Crystal; Symmetry; System; Method; Remark; Result
CrS4V; I-4, #82; 1 + 1 superlattice; TPSS; doubtful: the average over energy may be far from the value at the Fermi level itself, and can even change the other way; "D(E) averaged from about 0.4 eV below to about 0.4 eV above E_F 0.368 states/eV per atom; near-E_F spin polarization 97.24 %"
BrCGa; -; 2D form, two layers, parallel, Br over C; PBE+D3(BJ); -; vacuum work function 5.5 eV
NbTiGe2; Pmmm; -; rSCAN; -; D(E) averaged from about 0.4 eV below to about 0.4 eV above E_F 0.531 states/eV per atom
CsCu2RbS4; C2/m, #12; 2 + 2 superlattice; r2SCAN+D3(BJ); doubtful; m_h* (harmonic average over directions) 3.589 m0
CoNiRhRu; Pm, #6; 1 + 1 superlattice; PBEsol; -; net magnetization 0.6 μB per atom
CoCuGe2Ni; Pm, #6; 4 + 4 superlattice; r2SCAN; -; atomic volume 13 Å³ per atom
GaSb; -; 2D form; r2SCAN; doubtful: it includes the strain energy of another functional's geometry; formation energy per atom 0.2 eV/atom
BiSbSeTe2; -; 2D form, two layers, turned 180°, Te over Bi; PBE+D3(BJ); -; bilayer E_bind per unit area 0.407 J/m^2
Co3Ni; Imm2, #44; -; SevenNet-l3i5 (machine-learned potential); -; elastic Debye temperature θ_D 412.7 K
MoReW6; P2/m, #10; 2 + 2 superlattice; r2SCAN; -; formation energy per atom 0.0 eV/atom
WSSe; -; sheet, two layers, turned 180°, S over W; PBE; doubtful; conduction band minimum below the vacuum level 3.2 eV
GeSe2Sn; Cm, #8; -; PET-MAD-S 1.6 (machine-learned potential); -; formation energy per atom -0.3 eV/atom